{"formula": "isolated Al adatom at the B-type step (triangular microfacet) on Rh(111)", "xc": "PBEsol", "remark": "the same calculation in r2SCAN+rVV10 missed its lab check on barriers", "hopping barrier on the upper terrace [eV]": 0.192, "hopping barrier along the step's foot [eV]": 0.329, "barrier for descending the step by a hop, from its upper edge [eV]": 0.594, "Ehrlich-Schwoebel barrier by a hop (descent saddle less terrace saddle) [eV]": 0.473, "barrier for descending the step by exchange, from its upper edge [eV]": 0.410, "Ehrlich-Schwoebel barrier by exchange (descent saddle less terrace saddle) [eV]": 0.289}
{"formula": "the product complex of the gas-phase protolysis WH2Cp2 + PH3 → WH2(PH2)Cp + CpH", "case": "singlet", "xc": "r2SCAN-D4//ωB97X-D3(BJ)", "remark": "not checked against measurements", "enthalpy at 298 K relative to the separated reactants [kJ/mol]": 33.2}
{"formula": "elementary step CH3CH2I* → CH2CH2I* + H* on F-covered Ir(111) with 11.6 preadsorbed F atoms per nm²", "case": "lateral cell area: 1.03 nm²", "xc": "r2SCAN+rVV10//rev-vdW-DF2", "remark": "the same calculation in rev-vdW-DF2 missed its lab check on clean surfaces' barriers", "activation barrier from the adsorbed reactant [eV]": 0.94, "reverse activation barrier from the separately adsorbed products [eV]": 1.05, "energy of the transition state less that on the clean surface, both relative to the gas [eV]": -0.60}
{"formula": "amorphous indium-zinc oxide (1:3 In:Zn)", "case": "O atom (bonded to 1 In and 3 Zn; to 1 In and 2 Zn without the defect; 3.43 Å from the defect) at an O vacancy holding one H (charge -1; as H on metal; the missing O was bonded to 1 In and 3 Zn; nearest metals Zn at 1.9 Å, Zn at 2.0 Å, Zn at 2.1 Å, In at 2.2 Å and Zn at 3.1 Å)", "xc": "LAK on r2SCAN geometries", "remark": "such values missed their lab check; a learned potential made the glass; it may ionize in a larger cell; metals trap two of the electrons, and in HSE06 such forms are almost never as stable as charge +1", "quadrupole coupling C_Q of ¹⁷O [MHz]": 2.39}
{"formula": "Al(C2H5)Cl2 surface species on a NiAl(100) slab with aluminum termination", "xc": "rev-vdW-DF2", "shortest bond from adsorbate Al to surface Al [Å]": 2.53, "shortest bond from adsorbate Cl to surface Al [Å]": 2.34, "Al-C bond length within the adsorbate [Å]": 1.97, "C-C bond length within the adsorbate [Å]": 1.54, "longest Al-Cl bond length within the adsorbate [Å]": 2.40}
{"formula": "surface reaction Mo(NH)(CO)3(ads) → Mo(CO)3(ads) + NH(ads) on Mo/N-terminated β-Mo2N(001)", "xc": "harmonic transition-state theory on r2SCAN+rVV10//rev-vdW-DF2", "remark": "the same calculation in rev-vdW-DF2 missed its lab check on barriers; a ligand is bound by another atom than usual", "log10 of the backward rate constant in s⁻¹ (300 °C, per site at unit coverages)": 9.1}
{"formula": "4H-SiC", "case": "O substitutional on C paired with a Ti substitutional on Si, ground-state configuration in each charge state", "xc": "r2SCAN", "remark": "the spin is unsure; not checked against measurements", "relaxation volume (charge 0) [Å³]": 6.1, "slope of the formation energy with tensile biaxial strain in the (001) plane (charge 0) [meV/%]": -112, "slope of the formation energy with tensile strain under uniaxial stress along [100] (charge 0, minimum over orientations) [meV/%]": -70, "slope of the formation energy with tensile strain under uniaxial stress along [100] (charge 0, maximum over orientations) [meV/%]": 5}
{"formula": "3-atom Pd cluster on a free-standing MoS2 monolayer with 1/16 of the top-layer S atoms removed", "case": "best structure from the search, no reaction with the substrate", "xc": "PBEsol", "remark": "the same calculation in r2SCAN+rVV10 missed its lab check; each separated part has a vacancy of its own; a cluster fell apart in this method; the flat form isn't level", "binding energy per atom against isolated adatoms (positive if bound) [eV]": -1.08, "energy to detach one atom as an isolated adatom [eV]": -1.51}
{"formula": "carbon substituting for oxygen near the interface of amorphous HfO2 on amorphous InGa3Zn2O8", "case": "within non-crystalline InGa3Zn2O8, 6.8 Å from interface no. 2", "xc": "HSE06", "remark": "one site in one model; one charge is only metastable; includes a wider rearrangement of the stack; this method missed its lab check", "transition level above valence band of amorphous InGa3Zn2O8 (+2/+1) [eV]": 3.96}
{"formula": "α-quartz SiO2", "case": "Hf substitutional on Si paired with F in an interstitial position, N↑ − N↓ equivalent to 1 μB at q = 0 and 0 μB at q = -1, higher-lying local minimum at q = 0", "xc": "DD-r2SCAN", "remark": "from an extrapolated curve; such barriers missed their lab check, and real ones can be far lower", "classical capture barrier from the configuration-coordinate curves (hole capture at charge -1) [eV]": 0.43}
{"formula": "MgZn7Se8", "sg": "F-43m", "case": "Cr on Zn's site, an ordered alloy, on the 4b site with 4 Se neighbours at a mean 2.47 Å, with the pure elements as reservoirs", "xc": "r2SCAN with HSE06 band edges", "remark": "not checked against measurements", "formation energy with Fermi level in mid gap [eV]": 1.09, "most stable charge with Fermi level in mid gap [e]": 0.00}
{"formula": "single Co adatom on the Cu(111) surface alloy with 25 at.% Ta in the outermost layer", "xc": "RPBE", "remark": "not checked against measurements; a lower route may have been missed; the adatom is metastable, as it's lower once it enters or rearranges the surface; it may sink or react before it hops; functionals disagree on its spin; the added element's arrangement is assumed", "hopping diffusion barrier in the easiest direction [eV]": 0.529, "barrier for exchange with a surface atom [eV]": 0.371}
{"formula": "hydroxylated monoclinic HfO2(-111), with 2.3 terminal OH and 2.3 bridging OH per nm²", "case": "surface Hf atom (bonded to 6 O, and to O of the adsorbate; 1.6 Å below the adsorbate-free surface's top heavy atom; one of 2 alike) beside the adsorbed product of the step O-Si(OEt)3* + H2O → O-Si(OH)(OEt)2* + EtOH (earlier: Si(OEt)4 binds at O-H and loses OEt as EtOH), coverage 0.76 per nm²", "xc": "r2SCAN+rVV10", "remark": "the product may have lower forms", "shortest bond length Hf-O [Å]": 2.03, "longest bond length Hf-O [Å]": 2.22, "bond length Hf-O (to the adsorbate) [Å]": 2.19}
{"formula": "amorphous gallium-zinc oxide (5:1 Ga:Zn)", "case": "O atom (bonded to 3 Ga; 3.79 Å from the defect) at an O vacancy (charge +2; the missing O was bonded to 3 Ga; nearest metals Ga at 2.0 Å, Ga at 2.1 Å, Ga at 2.7 Å, Ga at 2.9 Å and Ga at 3.3 Å)", "xc": "r2SCAN", "remark": "not checked against measurements; a learned potential made the glass; includes a lasting rearrangement of the glass; without the cell's charged background, about 0.2 eV higher per unit of positive charge; with the core hole its sign may differ", "initial-state O 1s binding-energy shift (relative to its element's mean in the defect-free film) [eV]": -0.29, "initial-state O 1s binding-energy shift (relative to the same atom without the defect) [eV]": 0.20}
{"formula": "amorphous indium gallium zinc oxide with an atomic ratio of In:Ga:Zn = 1:1:2", "case": "O atom (bonded to 1 In, 1 Ga and 1 Zn; 3.89 Å from the defect) at an O vacancy (charge +2; the missing O was bonded to 1 In, 1 Ga and 1 Zn; nearest metals In at 2.2 Å, Ga at 2.3 Å, Zn at 2.4 Å, Zn at 3.2 Å and Zn at 3.3 Å)", "xc": "LAK on r2SCAN geometries", "remark": "such values missed their lab check; a learned potential made the glass", "quadrupole coupling C_Q of ¹⁷O [MHz]": 4.86}
{"formula": "InSb (F-43m) with P on 3.12% of the Sb sites (4.5×10²⁰ cm⁻³)", "case": "periodic array of neutral dopants, at the undoped r2SCAN+rVV10 lattice, no spin-orbit coupling", "xc": "r2SCAN", "remark": "not checked against measurements", "number of free carriers per dopant in the host's bands": 0.00}
{"formula": "wurtzite AlN", "case": "Sc substitutional on Al paired with a Zr substitutional on Al, charge 0, spin 1/2, about C1 symmetry, nucleus: Sc with 4 N at 2.05 to 2.10 Å, part of the defect, 3.02 Å from the atom with the most spin", "xc": "DD-PBE0 on HSE06 geometries", "net spin on the atom (in its Voronoi cell) [electrons]": 0.288}
{"formula": "silicon dangling bond back-bonded to three silicon atoms near the interface of HfSiO4 with Si(001)", "case": "0.6 Å into the Si from interface 1, the upper (001) face of Si against HfSiO4, total charge 0, reaction: Si-H + HF → Si-F + H2", "xc": "r2SCAN+rVV10", "remark": "one path at one site in one model; not checked against measurements", "forward barrier [eV]": 1.29, "reverse barrier [eV]": 1.55, "reaction energy (final less initial state) [eV]": -0.26}
{"formula": "monoclinic ZrO2", "case": "F substitutional on O paired with F in an interstitial position, charge -1, spin 1/2, on the O site with 3 Zr at a mean 2.09 Å, about C1 symmetry, nucleus: F with 3 Zr at 2.24 to 2.52 Å, 1 F at 2.27 Å and 4 O at 2.36 to 2.54 Å, part of the defect, 2.52 Å from the atom with the most spin", "xc": "r2SCAN on HSE06 geometries", "remark": "in a test radical the isotropic part was over 25% off the all-electron value", "isotropic ¹⁹F hyperfine coupling a [MHz]": 57.6, "axial ¹⁹F hyperfine coupling b (A∥ = a + 2b) [MHz]": 8.02}
{"formula": "the reaction Zr(N(CH3)2)3(Cp)* → Zr(N(CH3)2)3* + (Cp)* on Si-terminated ZrSi2(021) (axes c < a < b)", "xc": "harmonic transition-state theory on r2SCAN+rVV10//rev-vdW-DF2", "remark": "the same calculation in rev-vdW-DF2 missed its lab check on barriers; the path may rise further; only an estimate, as no saddle converged", "log10 of the forward rate constant in s⁻¹ (200 °C)": 3.5, "log10 of the forward rate constant in s⁻¹ (300 °C)": 5.4, "log10 of the forward rate constant in s⁻¹ (400 °C)": 6.7, "log10 of the backward rate constant in s⁻¹ (300 °C, per site at unit coverages)": -0.4, "log10 of the reaction probability per collision from the gas (300 °C)": -2.7}
{"formula": "anatase TiO2 (I41/amd) with a 3.12% Ta fraction on the Ti sublattice (9.1×10²⁰ cm⁻³)", "case": "periodically doped with neutral impurities, r2SCAN cell parameters from before doping, excluding SOC", "xc": "r2SCAN", "remark": "not checked against measurements", "band velocity relative to the undoped band's (corrected for the array's band folding, at the Fermi surface)": 1, "spectral weight kept by the unfolded band (at the Fermi surface) [%]": 99, "share of the band on Ta (at the Fermi surface) [%]": 1.0, "share of the band on the replaced atom before doping (at the Fermi surface) [%]": 3.0}
{"formula": "tetragonal Al3Zr", "sg": "#139", "case": "free-standing 1.36 nm diameter [110] nanowire, D023, Al36Zr12 per 48-atom repeat", "xc": "r2SCAN", "share of the bulk's bonds lost in the ideal cut (bonds of up to 3.4 Å) [%]": 19, "share of undercoordinated atoms in the ideal cut [%]": 58}
{"formula": "cubic BP", "sg": "#216", "case": "(111)[-1-12] shear loading, all other σij = 0", "xc": "r2SCAN", "strain normal to the plane (at 21% shear strain) [%]": 2.2, "strain normal to the plane (at 24.5% shear strain) [%]": 2.9, "strain normal to the plane (at 26.2% shear strain) [%]": 3.4, "strain normal to the plane (at 28% shear strain) [%]": 3.7, "strain normal to the plane (at 31.5% shear strain) [%]": 5.3}
{"formula": "bilayer of HfSSe (Se-Hf-S from the bottom) on GaSe in AbbA AbC stacking", "case": "stacking sequence read from the bottom up, capital letters denote anions, lattice-matched by strain", "xc": "LDA", "remark": "not checked against measurements", "energy relative to AbbA BcA stacking [meV per unit cell]": 68.27, "interlayer spacing between the facing atomic planes [Å]": 3.658, "electrostatic potential step (vacuum above minus below) [mV]": -90.2}